Computed values

Compound  System  Functional  Remark  A_iso(¹¹⁵In) [MHz]  b(¹¹⁵In) (A∥ = a + 2b) [MHz]
cubic indium oxide  N(O)-Zn(In), charge -1, spin 1/2, on the In site with 6 O at a mean 2.19 Å, about C1 symmetry, nucleus: In with 1 N at 2.11 Å and 5 O at 2.20 to 2.23 Å, 2.11 Å from the atom with the most spin  PBEsol on HSE06 geometries  the isotropic part lacks core polarization  -221  -1.55